Task: estimate the DFT-PBEsol result for In<sub>3</sub>Na<sub>2</sub>TiO<sub>6</sub> [C2/m, no. 12].
Answer: calculated energy gap 0.00 eV

Task: estimate the DFT-r2SCAN result for Ta<sub>3</sub>Co<sub>5</sub> [Cmmm, no. 65] (at 16 GPa).
Answer: calculated energy gap 0.00 eV